GGA-PBE run on (010)-oriented Sn2Ge3SeTe4 surface (Cm), 4.2 Å thick film (remark: doubtful: the k-mesh, or the interpolation on it, may be too coarse) finished: ionisation energy = 4.44 eV
MACE-MPA-0 (machine-learned potential) run on Sr3CaMg8 (P3m1) finished: V/N = 30.7 A^3/atom
PBE+D3(BJ) run on CdI2-type HfS2 finished: V/N = 21.5 A^3/atom
optB88-vdW run on Bi2TeSSe (Pm) finished: calculated energy band gap = 0.44 eV
LDA run on wurtzite MgTe (P6_3mc), Li_i (q = 0), 36-atom simulation cell, Te-rich chemical potentials (remark: doubtful: it includes the strain energy of another functional's geometry) finished: formation energy E_f = 0.46 eV
PET-MAD-S 1.6 (machine-learned potential) run on HfTiSiGe (Pm) finished: enthalpy of formation = -0.73 eV/atom
GGA-PBEsol run on SrPbHfTiO6 (Pmmm) finished: average distance from Pb to its 12 nearest neighbors = 2.843 Å
MACE-MPA-0+D3(BJ) (machine-learned potential) run on BaSrZrTiO6 (Pmm2) finished: K_0 = 136 GPa
r²SCAN run on KCl (Immm), neutral K vacancy, under -1% of biaxial strain in the (110) plane, 32-atom cell finished: net spin magnetisation per cell = 0.955 μ_B, maximum atom-resolved spin moment = 0.117 μ_B
GGA-PBE run on (11-20)-oriented TiSnSe surface (P3m1), 6.7 Å thick film finished: electron work function = 4.20 eV
GGA-PBE run on D023 ZrAl3 (I4/mmm), (100) surface, 8.0 Å film finished: electron work function = 4.25 eV [measured: ZrAl3 (phase not stated): work function = 3.31 eV (1400 K, approximate)]
GGA-PBE run on Nb3Co8 (C2/m) finished: enthalpy of formation = -0.09 eV/atom